When gaseous SiO (name: silicon monoxide) is calculated with ωB97X-D3(BJ), the zero-point energy is 0.080 eV and the vibrational constant ω_e is 1296 cm⁻¹.

We ran ωB97X-D3(BJ) on gaseous Mo(iPrCp)2H (name: hydridobis(isopropylcyclopentadienyl)molybdenum) and found that its zero-point energy is 9.487 eV.

We ran ωB97X-D3(BJ) on gaseous SbF2Cl⁺ (doublet, cation of: chlorodifluoroantimony) and found that its zero-point energy is 0.145 eV.

We ran ωB97X-D3(BJ) on gaseous YBr3 (name: yttrium tribromide) and found that its zero-point energy is 0.060 eV.